Calculated properties

Q: What does HSE06 give for a (010)-oriented Sc₄AsTe₄ surface in C2/m, monoclinic (film thickness 6.0 Å) (remark: doubtful: it includes the strain energy of another functional's geometry)?
A: The surface energy per unit area is 0.82 J m-2.

Q: What does r²SCAN give for a (112̄0)-oriented TlGeSbBr₆ surface in P312, trigonal (film thickness 10.7 Å)?
A: The surface energy per unit area is 0.11 J m-2.

Q: What does HSE12s give for a (001)-oriented Ca₅Au₂ surface in C2/c, monoclinic (film thickness 11.4 Å) (remark: doubtful: it includes the strain energy of another functional's geometry)?
A: The surface energy per unit area is 0.61 J m-2.

Task: estimate the HISS+SOC result for a (110)-oriented double perovskite Ba₂CdTeO₆ surface (film thickness 5.9 Å) (remark: doubtful: it includes the strain energy of another functional's geometry).
Answer: surface energy per unit area 1.10 J m-2